{"formula": "Pb2MnUO6", "sg": "C2/m", "xc": "r²SCAN+U shifted to the HSE06 gap", "refractive index n for 589 nm light polarised at 14° to the c axis": 2.45, "n (E ∥ b, λ = 589 nm)": 2.47, "refractive index at 589 nm in a direction 50° from the a axis": 2.51}
{"formula": "Ca5C4S", "sg": "Cm", "xc": "r²SCAN", "N(E_F) [per eV per atom]": 0.37}
{"formula": "BaMnGe2S6", "sg": "C2/c", "xc": "r²SCAN", "net spin moment [Bohr magnetons per atom]": 0.00}
{"formula": "C8H8Cl2CoN2S2", "sg": "C2/c", "xc": "r²SCAN+rVV10", "zz component of the Cl electric-field-gradient tensor in its principal axis system [×10²¹ V/m²]": 8.15, "Cl-site field-gradient asymmetry parameter": 0.25, "magnitude of the Cl quadrupole coupling constant [MHz]": 16.1, "position of the highest-frequency peak in the chlorine NQR spectrum [MHz]": 8.14}
{"formula": "Cu3BSe4", "sg": "I-42m", "xc": "r²SCAN", "incompressibility [GPa]": 85}
{"formula": "C14H13N3", "sg": "P-1", "xc": "r²SCAN + spin-orbit coupling", "valence-band spin splitting [meV]": 0.00, "linear-in-k valence-band spin-splitting parameter [eV Å]": 0.00, "CB spin splitting [meV]": 0.00, "spin-splitting strength α in the conduction band [eV Å]": 0.00}
{"formula": "LiPbTiF6", "sg": "Cc", "xc": "r²SCAN+U", "saturation magnetization [T]": 0.092}
{"formula": "Y4AuGe8", "sg": "Pmm2", "xc": "r²SCAN", "bare plasma frequency ω_pl [eV]": 4.02, "square root of the mean-square Fermi velocity [×10⁵ m/s]": 7.02, "ρλ [×10⁻¹⁶ Ω m²]": 23.7, "lowest plasma frequency ω_p [eV]": 1.30, "Drude plasma energy (maximum over directions) [eV]": 5.13, "electrical resistivity times electron mean free path (ρ·λ) for transport along the best axis [×10⁻¹⁶ Ω m²]": 14.6}